DFT results

2H-AlN, Li replacing Al paired with S replacing N (Li(Al)–S(N)), charge 0, spin 1/2, about Cs symmetry, nucleus: N with 4 Al at 1.89 to 1.90 Å, 2.87 Å from the atom with the most spin, mean of 2 alike; DD-PBE0 on HSE06 geometries; a_iso(¹⁴N): 3.98 MHz; ¹⁴N dipolar HFCC A_dip (A∥ = A_iso + 2A_dip): 2.82 MHz; ¹⁴N quadrupole coupling constant e²qQ/h: 0.25 MHz; spin density integrated over the atom's Voronoi cell: 0.049 electrons
hexagonal GaN, Mn replacing Ga paired with a Be interstitial (Mn(Ga)–Be(i)), charge +1, spin 5/2, about Cs symmetry, nucleus: N with 1 Be at 1.66 Å, 3 Ga at 1.98 to 2.06 Å and 1 Mn at 2.18 Å, 2.18 Å from the atom with the most spin, mean of 2 alike; r2SCAN on HSE06 geometries (remark: in a test radical the isotropic part was over 25% off the all-electron value); a_iso(¹⁴N): 4.03 MHz; ¹⁴N dipolar HFCC A_dip (A∥ = A_iso + 2A_dip): 0.48 MHz